Calculated properties

rhombohedral Ti3Mo3Al2 (space group #155) | GGA-PBEsol | average volume per atom 15.4 Å³/atom
cubic MgScPdNi (space group #216), neutral vacancy on the palladium sublattice (VPd), 32-atom supercell, referenced to the pure elements | r2SCAN+rVV10 | E_f 1.85 eV